{"compound": "Be18Al3CrO24 (beryllium aluminum chromium oxide)", "space_group": "P-31m, trigonal", "method": "r2SCAN+U", "ΔH_f [eV per atom]": -3.04}
{"compound": "AcAs", "space_group": "Fm-3m", "system": "temperature: 300, bands: hse06, carriers: holes, doping: 19", "method": "r2SCAN's bands fitted to HSE06's (with spin-orbit coupling)", "band-gap energy of the bands employed, from HSE06 with spin-orbit coupling (SOC) [eV]": 0.26}
{"compound": "WH2", "space_group": "P63mc", "system": "(11-20) surface", "method": "r²SCAN", "surface energy σ [J m-2]": 0.77}
{"compound": "AgHg4Br5 (silver mercury bromide)", "space_group": "Imm2, orthorhombic", "method": "r2SCANh", "computed minimum vertical gap between the valence and conduction bands [eV]": 2.15, "computed fundamental gap including spin–orbit effects [eV]": 1.38, "crystallographic density D_x [g/cm³]": 7.23, "E_hull (compound itself excluded from the hull) [meV per atom]": 63}
{"compound": "CdZn3O4 (cadmium zinc oxide)", "space_group": "P-4m2, tetragonal", "method": "HSE06", "magnetic moment per atom [μB per atom]": 0.00}
{"compound": "Tl4BaSe7 (thallium barium selenide)", "space_group": "P4/mbm, tetragonal", "method": "r2SCAN+rVV10", "bulk modulus [GPa]": 38}
{"compound": "In2Si2O7", "space_group": "C2/m", "method": "r²SCAN", "bulk modulus [GPa]": 171}
{"compound": "Li6C3Cl2", "space_group": "Pbca, orthorhombic", "method": "Boltzmann equation in r2SCAN", "off-diagonal share of the lattice thermal conductivity at 300 K from r2SCAN Boltzmann transport [%]": 35.73, "ratio of κ_L in the most conductive direction to that in the least conductive at 300 K (Boltzmann transport, r²SCAN)": 1.02, "lowest directional κ_L at 300 K (r2SCAN, phonon BTE) [W/(m·K)]": 1.83, "mean relative phonon linewidth at 300 K (BTE, r2SCAN) [%]": 5.70, "avg. lattice thermal conductivity (LTC) at 300 K with the r2SCAN meta-GGA [W/(m·K)]": 1.84}
{"compound": "Al3ZnMnSb3Te2", "space_group": "R3m, rhombohedral", "method": "r2SCAN+rVV10", "magnetic moment per atom [μB per atom]": 0.00}
{"compound": "GaInAg2Te3Se", "space_group": "P1, triclinic", "system": "(100) face", "method": "r²SCAN", "surface energy σ [J m-2]": 0.31}
{"compound": "Ir-Zn-Al compound Ir4ZnAl3", "space_group": "Im-3m, cubic", "method": "r²SCAN", "E_hull (compound itself excluded from the hull) [meV per atom]": 14, "DOS at E_F [per eV per atom]": 0.14}
{"compound": "stibiocolumbite (NbSbO4)", "method": "HSE06", "computed band gap [eV]": 3.66, "measured": "band gap 3.12 eV (powder)"}
{"compound": "Sr5Ge2N6", "space_group": "C2/c, monoclinic", "system": "(110) face", "method": "r²SCAN", "surface energy σ [J m-2]": 0.86}
{"compound": "Lu-Mo-Re compound Lu4Mo5Re3", "space_group": "R-3m, rhombohedral", "method": "r²SCAN", "crystallographic density D_x [g/cm³]": 12.97, "E_hull (compound itself excluded from the hull) [meV per atom]": 25, "cohesive energy of the solid [eV per atom]": 5.78, "DOS at E_F [per eV per atom]": 0.66}
{"compound": "cubic perovskite FeSrO3", "space_group": "Pm-3m, cubic", "method": "r²SCAN", "G [GPa]": 105, "modulus of elasticity in tension [GPa]": 257}
{"compound": "Tl4Ni3PdO14 (thallium nickel palladium oxide)", "space_group": "R-3m, rhombohedral", "system": "temperature: 900, bands: hse06, carriers: electrons, doping: 19", "method": "perturbation theory (r2SCAN+U)", "ε_∞ used in AMSET": 11.3}
{"compound": "CaGe", "space_group": "Cmcm", "system": "spin-orbit: if heavy", "method": "r2SCAN with the coupling to phonons", "r2SCAN electronic specific heat coefficient γ, including any spin-orbit correction [mJ/(mol K²)]": 1.90}
{"compound": "Na8LiAl3F18", "space_group": "P3", "method": "a learned potential, harmonic, on a structure that the potential relaxed and DFT didn't", "lowest Γ-point optical phonon frequency from a machine-learned potential (negative if imaginary) [cm^-1]": 62, "ML-potential frequency of the top Gamma-point phonon excluding the LO shift [cm^-1]": 692, "phonon ω_min over cell-doubling q (ML potential, < 0 if imaginary) [cm^-1]": 33, "frequency of the most unstable phonon mode with a machine-learned interatomic potential (negative, or 0 if all modes are stable) [cm^-1]": 0, "maximum phonon frequency (machine-learning potential) [cm^-1]": 693, "mean phonon frequency ⟨ω⟩ (MLIP) [cm^-1]": 297}
{"compound": "Y3Au3Bi4", "space_group": "I-43d", "system": "temperature: 300, bands: hse06, carriers: holes, doping: 19", "method": "AMSET without the carriers' screening of phonons (r2SCAN's bands fitted to HSE06's, with spin-orbit coupling)", "AMSET-calculated hole mobility μ_h at 300 K [cm²/Vs]": 92, "AMSET-calculated p-type mobility at 300 K along the axis with the second-highest mobility [cm²/Vs]": 92, "ratio of POP to total scattering rate for holes in the pristine crystal at T = 300 K [%]": 88, "polar optical phonon scattering rate of holes in the pure crystal at 300 K [per ps]": 15.6, "μ_h (p = 10¹⁹ cm⁻³, 300 K, AMSET) [cm²/Vs]": 69, "p-type conductivity at p = 10¹⁹ cm⁻³ and 300 K (AMSET) [S/cm]": 111}
{"compound": "CdBe3Te4 (cadmium beryllium telluride)", "space_group": "I-42m, tetragonal", "method": "HSE06", "computed minimum vertical gap between the valence and conduction bands [eV]": 2.75, "computed fundamental gap including spin–orbit effects [eV]": 2.43, "crystallographic density D_x [g/cm³]": 5.37, "E_hull (compound itself excluded from the hull) [meV per atom]": 46}
{"compound": "Sc2PtB3C3Bi", "space_group": "R3, rhombohedral", "system": "(10-17) face", "method": "r²SCAN", "surface energy σ [J m-2]": 1.41}
{"compound": "GaVO4 (gallium vanadium oxide)", "space_group": "P2/c, monoclinic", "method": "r2SCAN+U", "magnetic moment per atom [μB per atom]": 0.00}
{"compound": "Na2MgH4 (sodium magnesium hydride)", "space_group": "I4/mmm, tetragonal", "system": "wavelength: 248, thickness: 2000, diameter: 50, bias: 3, gap: HSE06, bands: semilocal", "method": "a photodiode's simulation (drift-diffusion, with HSE06's gap and AMSET on r2SCAN's bands)", "quantum efficiency η at λ = 248 nm [%]": 0.00, "η × f_3dB [GHz]": 0.00}
{"compound": "Ru-Nb-In compound Ru2NbIn", "space_group": "Fm-3m, cubic", "system": "temperature: 300", "method": "Boltzmann equation in PET-MAD, on a structure that the potential relaxed and DFT didn't", "mean relative phonon linewidth at 300 K (BTE, machine-learning potential) [%]": 0.38, "proportion of lattice thermal conductivity due to interband phonon tunnelling at 300 K (Boltzmann transport, machine-learned interatomic potential) [%]": 0.98, "τ_4ph⁻¹/τ_tot⁻¹ for heat-carrying phonons at T = 300 K (machine-learned potential, Boltzmann equation) [%]": 10.1, "phonon mean free path at 50% cumulative lattice thermal conductivity at 300 K (BTE, machine-learning potential) [nm]": 28.5}
{"compound": "Pt2P2HS2Cl", "space_group": "Pc, monoclinic", "method": "r²SCAN", "bulk modulus [GPa]": 33}
{"compound": "Tb4Na5Si4O16F", "space_group": "I-4, tetragonal", "method": "r²SCAN", "bulk modulus [GPa]": 117}
{"compound": "PoTe", "space_group": "Cmcm, orthorhombic", "method": "rev-vdW-DF2", "magnetic moment per atom [μB per atom]": 0.00}
{"compound": "NaZnAlS3 (sodium zinc aluminum sulfide)", "space_group": "Pmn2_1, orthorhombic", "method": "r²SCAN", "ε(0)": 7.8}
{"compound": "HfSnO4 (hafnium tin oxide)", "space_group": "P-42_1m, tetragonal", "method": "r²SCAN", "crystallographic density D_x [g/cm³]": 8.09, "E_hull (compound itself excluded from the hull) [meV per atom]": 50, "cohesive energy of the solid [eV per atom]": 6.28}
{"compound": "ZrSc2KO2N2", "space_group": "R-3m, rhombohedral", "method": "r2SCAN+rVV10", "volume per atom [Å³/atom]": 12.6}
{"compound": "LaP3N6", "space_group": "Pa-3, cubic", "method": "HSE06", "computed band gap [eV]": 4.77}
{"compound": "chalcopyrite AlCuS2", "system": "temperature: 300, mass of: Al, mass: 63.5", "method": "Boltzmann equation in the hybrid HSE06, with Al's mass set to 63.5", "average lattice thermal conductivity at 300 K from the Boltzmann transport equation (HSE06, mass of one element changed) [W/(m·K)]": 7.80, "largest eigenvalue of the κ_l tensor at 300 K (Peierls–Boltzmann equation, HSE06, mass of one species rescaled) [W/(m·K)]": 8.05, "smallest eigenvalue of κ_lat (HSE06, phonon BTE, T = 300 K, one element's mass altered) [W/(m·K)]": 7.67, "κ_ph along the most conductive direction divided by κ_ph along the least conductive at 300 K (Peierls–Boltzmann equation, HSE06, one element's mass artificially changed)": 1.05, "average isotopically pure lattice thermal conductivity at 300 K (BTE, HSE06, atomic mass of one element changed) [W/(m·K)]": 7.84, "HSE06-BTE average phonon linewidth normalized by frequency at 300 K with mass substitution on one element [%]": 3.23}